Simulation summary

With MACE-MPA-0 (machine-learned potential), we obtain for Hg2Pb2SSe3 (Cm) (remark: doubtful: it relaxed to a cell whose proportions differ from the given one's by over 8%; without LO-TO splitting) a highest optical phonon frequency at Γ of 219 cm^-1.
Calculations on Cd2CuScTe4 (I-42m) with GAM (remark: without LO-TO splitting) yield a highest optical phonon frequency at Γ of 212 cm^-1.
Calculations on Ta8V (I4/mmm) with PET-OMat-S (machine-learned potential) (remark: without LO-TO splitting) yield a highest optical phonon frequency at Γ of 188 cm^-1.
With PET-OMat-S (machine-learned potential), we obtain for HgSSe3Zn3 (Cm) (remark: without LO-TO splitting) a highest optical phonon frequency at Γ of 277 cm^-1.
With DFT (PBEsol), we obtain for Ag5MgSr (I-4m2) (remark: without LO-TO splitting) a highest optical phonon frequency at Γ of 270 cm^-1.
With PET-OMat-S (machine-learned potential), we obtain for FeNi6Pd2 (C2/m) (remark: without LO-TO splitting) a highest optical phonon frequency at Γ of 257 cm^-1.
Calculations on AgLiN2Sn (P-4m2) with DFT-LDA (remark: without LO-TO splitting) yield a highest optical phonon frequency at Γ of 577 cm^-1.
With DFT (PBEsol), we obtain for Co2In3Mn (P4/mmm) (remark: without LO-TO splitting) a highest optical phonon frequency at Γ of 214 cm^-1.
Calculations on C8H8Br4 (P21/c) with r2SCAN+D3(BJ) (remark: without LO-TO splitting) yield a highest optical phonon frequency at Γ of 3126 cm^-1.
With rVV10, we obtain for Br6C18 (Fdd2) (at 3 gigapascals) (remark: without LO-TO splitting) a highest optical phonon frequency at Γ of 2165 cm^-1.
With MACE-MPA-0 (machine-learned potential), we obtain for Zr2InTe4 (P2/m) (remark: without LO-TO splitting) a highest optical phonon frequency at Γ of 214 cm^-1.
With DFT (PBEsol), we obtain for Nb5Pt2 (I4/mmm) (remark: without LO-TO splitting) a highest optical phonon frequency at Γ of 234 cm^-1.